OH-terminated amorphous SiO2 (4.1 OH nm⁻²), band of the C-C stretch of CH3 bonded to C (mixed with the C-C stretch of CH2 bonded to C and Si; one mode per cell) at the reacting site after the step O-H* + Si(nPr)(OMe)3 → O-Si(nPr)(OMe)2* + MeOH, 1.5 nm² cell
functional: PBEsol
remark: not checked against measurements; one small patch, and a learned potential made the glass; another conformer than in r2SCAN+rVV10; the product may have lower forms
IR intensity per cell with the field normal to the surface: 1.2 km/mol

β-Si3N4(0001) with NH2 and NH coverages of 6.0 and 6.0 nm⁻², band of the torsion of CH3 bonded to N (mixed with the rock of CH3 bonded to N; the higher in wavenumber of 2 such; 2 modes per cell) at the reacting site after the step N-H* + HfCp(NMe2)3 → N-Hf(C5H5)(NMe2)2* + HNMe2, 1.5 nm² cell
functional: r2SCAN+rVV10
remark: not checked against measurements; the product may have lower forms; less sure, as it couples to atoms that were held
IR intensity per cell with the field normal to the surface: 12 km/mol

clean (110) surface of molybdenum, band of the antisymmetric deformation of CH3 bonded to three Mo (2 modes per cell) at the reacting site before the step Me* + H* → CH4 (earlier: CH4 dissociates at a bond to H), 1.1 nm² cell
functional: PBEsol
remark: not checked against measurements
IR intensity per cell with the field normal to the surface: 17 km/mol

OH-terminated amorphous InGaZnO4 (6.9 OH nm⁻²), band of the Ga-O stretch of OH bonded to Ga (mixed with the bend of OH bonded to two Zn; the lower in wavenumber of 2 such; one mode per cell) at the reacting site before the step O-HfCl3* + H2O → O-HfCl2(OH)* + HCl (earlier: HfCl4 binds at O-H and loses Cl as HCl), 1.2 nm² cell
functional: PBEsol
remark: not checked against measurements; one small patch, and a learned potential made the glass; other bonds also changed, which the equation doesn't show; rough, from few k-points
absolute IR intensity A per cell (E ∥ surface, both directions summed): 220 km/mol

pristine Si(100) in the p(2×2) asymmetric-dimer structure, band of the Si-Cl stretch of Cl bonded to Si (one mode per cell) at the reacting site before the step HfCl3* → HfCl2* + Cl* (earlier: HfCl4 dissociates at its bond to Cl), 1.2 nm² cell
functional: PBEsol
remark: not checked against measurements; rough, from few k-points
absolute IR intensity A per cell (E ∥ surface, both directions summed): 37 km/mol

hydroxylated monoclinic HfO2(-111) slab carrying 2.3 bridging and 2.3 terminal OH groups per square nanometer, band of the bend of OH bonded to two Hf (the 4th highest in wavenumber of 6 such; one mode per cell) at the reacting site after the step O-H* + TaCl5 → O-TaCl4* + HCl, 1.3 nm² cell
functional: rev-vdW-DF2
remark: not checked against measurements; the product may have lower forms
IR intensity per cell with the field normal to the surface: 1.0 km/mol